Q: What does LDA give for RuAu2Br6 (R-3)?
A: The formation energy per atom is -0.48 eV atom⁻¹.

Q: What does r²SCAN give for Co4Ru2NbTa (Pmm2)?
A: The formation energy per atom is -0.07 eV atom⁻¹.